* In1 Mg2 Rh1 [Cmcm, no. 63], [001], [010] shear strain component = +2.4%: DFT-r2SCAN electronic DOS in a window of about ±0.2 eV centered on the Fermi energy 0.406 states/eV per atom, elastic strain energy 1.405 meV atom⁻¹, shearing stress 0.993 GPa
* Bi1 Cl6 V1 [R-3, no. 148], +2% axial strain along [0001] at fixed cross-section: DFT (LDA) electronic DOS in a window of about ±0.2 eV centered on the Fermi energy 0.747 states/eV per atom, spin polarization ratio near the Fermi energy 100 %, maximum site-projected spin moment 1.750 μB, elastic strain energy 2.011 meV atom⁻¹, uniaxial tensile stress (negative in compression) 1.336 GPa
* Hf2 Pt1 W1 [P4/mmm, no. 123]: DFT-HSE06 electronic DOS in a window of about ±0.2 eV centered on the Fermi energy 0.498 states/eV per atom, average band velocity magnitude at EF 5.976 10⁵ m/s, modulus of rigidity (Hill average) 71.88 GPa, E_VRH 191.4 GPa, C11 276.3 GPa, C12 174.7 GPa
* Mn1 Sb2 Y1 [P4/nmm, no. 129]: DFT-r2SCAN electronic DOS in a window of about ±0.2 eV centered on the Fermi energy 0.655 states/eV per atom, maximum site-projected spin moment 3.962 μB
* In2 S1 Te1 [P4/mmm, no. 123]: DFT-r2SCAN electronic DOS in a window of about ±0.2 eV centered on the Fermi energy 0.352 states/eV per atom, average band velocity magnitude at EF 9.229 10⁵ m/s
* Au1 In1 Pd4 [Cmmm, no. 65]: DFT-r2SCAN electronic DOS in a window of about ±0.2 eV centered on the Fermi energy 0.374 states/eV per atom, modulus of rigidity (Hill average) 43.38 GPa, E_VRH 119.5 GPa, ν_VRH 0.377, longitudinal sound speed in the polycrystalline material 4.157 km/s, shear sound speed (polycrystalline) 1.848 km/s
* B1 Rh4 Sc2 Zn2 [I4/mmm, no. 139]: DFT (LDA) electronic DOS in a window of about ±0.2 eV centered on the Fermi energy 0.419 states/eV per atom
* ScTa2Ga4 [I4/mmm], on the lattice of ScV2Ga4: v2-sregTM electronic DOS in a window of about ±0.2 eV centered on the Fermi energy 0.382 states/eV per atom
* Ag2 Ta3 [I4/mmm, no. 139], in the Ta3Cu2 lattice: vdW-DF3-opt1 electronic DOS in a window of about ±0.2 eV centered on the Fermi energy 0.538 states/eV per atom
* Cu1 In5 Ni2 [Imm2, no. 44], under 12 GPa pressure: DFT-HSE06 electronic DOS in a window of about ±0.2 eV centered on the Fermi energy 0.283 states/eV per atom
* La2Ru2CPb2 [C2/m]: DFT-PBEsol electronic DOS in a window of about ±0.2 eV centered on the Fermi energy 0.578 states/eV per atom
* Pt5 Ru3 [Cmmm, no. 65], in the Ru3Ni5 lattice: DFT-PBEsol electronic DOS in a window of about ±0.2 eV centered on the Fermi energy 0.905 states/eV per atom
* purple plague (AuAl2) [Fm-3m, no. 225], biaxial ε∥ = +2%, (111) plane: DFT-PBEsol electronic DOS in a window of about ±0.2 eV centered on the Fermi energy 0.310 states/eV per atom, average band velocity magnitude at EF 10.55 10⁵ m/s, elastic strain energy 7.923 meV atom⁻¹, mean in-plane stress σ∥ (positive = tensile) 3.841 GPa
* Ni3In2Te2 [C2/m]: DFT-HSE06 electronic DOS in a window of about ±0.2 eV centered on the Fermi energy 0.292 states/eV per atom
* As1 Ga1 Pt5 [P4/mmm, no. 123]: WC electronic DOS in a window of about ±0.2 eV centered on the Fermi energy 0.166 states/eV per atom
* Al1 Ru7 [P2/m, no. 10], in the AlCu7 lattice: DFT-r2SCAN electronic DOS in a window of about ±0.2 eV centered on the Fermi energy 0.836 states/eV per atom
* Ba2 O4 Ta1 [I4/mmm, no. 139], under uniaxial strain of +1.6% in the [001] direction: DFT-HSE06 electronic DOS in a window of about ±0.2 eV centered on the Fermi energy 0.260 states/eV per atom, elastic strain energy 2.028 meV atom⁻¹, uniaxial tensile stress (negative in compression) 2.597 GPa
* Nb5 Se4 [I4/m, no. 87]: HISS electronic DOS in a window of about ±0.2 eV centered on the Fermi energy 0.385 states/eV per atom
* Cu1 Ga1 Sc1 Te4 [P222, no. 16]: DFT-PBEsol electronic DOS in a window of about ±0.2 eV centered on the Fermi energy 0.586 states/eV per atom
* PdCuAuIn [Pmmm], at 4.5 GPa: DFT (LDA) electronic DOS in a window of about ±0.2 eV centered on the Fermi energy 0.372 states/eV per atom, average band velocity magnitude at EF 7.505 10⁵ m/s
* V3Al [Pm-3n]: MS2 (remark: doubtful: the cell's symmetry or starting geometry may have kept it from a lower structure) electronic DOS in a window of about ±0.2 eV centered on the Fermi energy 1.842 states/eV per atom
* Au1 Sn1 [P4/mmm, no. 123]: DFT-PBEsol electronic DOS in a window of about ±0.2 eV centered on the Fermi energy 0.431 states/eV per atom, average band velocity magnitude at EF 11.90 10⁵ m/s, modulus of rigidity (Hill average) 5.99 GPa, E_VRH 17.58 GPa, C11 96.26 GPa, C12 89.33 GPa; vs measured: Au1 Sn1 (δ, P63/mmc): Young's modulus = 87 GPa (bulk specimen, nanoindentation)
* Cu3Au-type SnNi3: DFT-PBEsol electronic DOS in a window of about ±0.2 eV centered on the Fermi energy 0.700 states/eV per atom, average band velocity magnitude at EF 1.506 10⁵ m/s, modulus of rigidity (Hill average) 88.63 GPa, E_VRH 230.0 GPa, C11 275.2 GPa, C12 146.5 GPa
* Zr4Mo2C3 [P3m1], on the lattice of Ta4Mo2C3: DFT-r2SCAN electronic DOS in a window of about ±0.2 eV centered on the Fermi energy 0.910 states/eV per atom